{"formula": "TiNbAs2Cl2", "sg": "P2/m", "xc": "PBEsol", "theoretical density [g/cm^3]": 5.289, "mean NN distance [angstrom]": 2.488, "unit cell dimension a [angstrom]": 5.916, "lattice parameter b [angstrom]": 3.231, "c-axis lattice parameter [angstrom]": 6.018, "conventional unit cell angle β [°]": 99.32}